DFT results

Mg2SnGeO6 [R3], -0.8% uniaxial strain along [1-100]
functional: GGA-PBEsol
lattice constant a: 5.104 Å
cell length c: 13.87 Å
crystallographic density Dx: 5.317 g/cm^3
mean NN distance: 1.954 Å
minimum first-shell coordination distance d_min of Ge: 1.875 Å
distance from Ge to its farthest first-shell neighbor: 1.982 Å

Pt [Fm-3m]
functional: GGA-PBE
lattice constant a: 3.970 Å
crystallographic density Dx: 20.71 g/cm^3
mean NN distance: 2.807 Å
observed: a = 3.915 Å (fcc, 291 K), density = 21.45 g/cm³ (native platinum)

HfVO4 [No. 115], at 3 GPa
functional: GGA-PBE
lattice constant a: 3.464 Å
cell length c: 5.111 Å
crystallographic density Dx: 7.946 g/cm^3
average V-site bond length (4 nearest neighbors): 1.952 Å

TaNb3CN3 [No. 25], +0.5% uniaxial deformation along [001]
functional: GGA-PBEsol
lattice constant a: 2.852 Å
length of lattice vector b: 2.954 Å
cell length c: 10.27 Å
crystallographic density Dx: 9.859 g/cm^3
mean NN distance: 2.213 Å
minimum first-shell coordination distance d_min of N: 2.202 Å